Formula; Space group; Theory; ΔHf [eV/atom]
BiCa2I; Imma; PBEsol; -1.2
RuHf3Ca4O12; P4/mmm; r2SCAN; -3.2
Mo4Ti; I4/m; PET-MAD-S 1.6 (machine-learned potential); -0.1
In5As3S3; Pmm2; PET-MAD-S 1.6 (machine-learned potential); -0.5